[r2SCAN+D3(BJ)] Hf3Zr2S5Se5 (space group P3m1): computed widest band gap in the vicinity of the Fermi level = 0.866 eV, computed HOMO-LUMO energy gap ΔE_HL = 0.866 eV